Compound & Symmetry & Method & Enthalpy of formation [eV atom⁻¹] \\
\hline
Ru$_{4}$O$_{5}$ & Cmcm & r²SCAN & -0.4 \\
GeC$_{2}$As$_{4}$ & Pn-3m & GGA-PBEsol & 1.7 \\